Simulation summary

| compound | space group | system | functional | remark | result |
|---|---|---|---|---|---|
| MgTiCu4In2 | P4/mmm | Hf substituting for Ti, 1 in 4 | DFT-PBEsol | - | electronic DOS in a window of about ±0.4 eV centered on the Fermi energy 0.343 states/eV per atom |
| ordered In<sub>0.625</sub>Ga<sub>0.375</sub>Te | I4/mmm | neutral Te on the Ga site (Te<sub>Ga</sub>) (site 1 of 2), 32-atom host supercell | HISS | - | electronic DOS in a window of about ±0.4 eV centered on the Fermi energy 0.323 states/eV per atom |
| FeIn<sub>3</sub> | P4<sub>2</sub>/mnm | - | AM05 | - | formation enthalpy 0.02 eV atom⁻¹ |
| ScNi<sub>8</sub>Au<sub>3</sub> | R3m | neutral Ni-site vacancy (V<sub>Ni</sub>) (site 2 of 4), 36-atom host supercell | HISS | - | electronic DOS in a window of about ±0.4 eV centered on the Fermi energy 0.516 states/eV per atom |
| NbW<sub>3</sub>Se<sub>5</sub>Te<sub>3</sub> | Cm | neutral Se-site vacancy (V<sub>Se</sub>) (site 1 of 5), 24-atom host supercell | r²SCAN+rVV10 | - | mean outward relaxation of the nearest neighbours around the defect -0.148 Å; largest displacement of a host atom 0.224 Å |
| Mo4ReS5Se5 | P1 | Cl substituting for Se (site 4 of 5), 1 in 10 | DFT (LDA) | doubtful: the cells may differ in a second way, such as a distortion that only some of them made, so their differences needn't come from the stated change | electronic DOS in a window of about ±0.4 eV centered on the Fermi energy 0.338 states/eV per atom; net magnetic moment of the simulation cell (spin only) 0.004 μ_B; highest spin magnetic moment among all atomic sites 0.002 μ_B |
| NaCaCrH<sub>6</sub> | F-43m | Zn substituting for Cr (Zn<sub>Cr</sub>), 1 out of 4 | DFT (LDA) | doubtful: the moment doesn't fit the electron count, so bands are partly filled on this k-mesh | net magnetic moment of the simulation cell (spin only) 8.444 μ_B; highest spin magnetic moment among all atomic sites 3.113 μ_B |
| TaNi<sub>5</sub> | C2/m | - | r²SCAN+rVV10 | - | volume 11.4 Å^3/atom |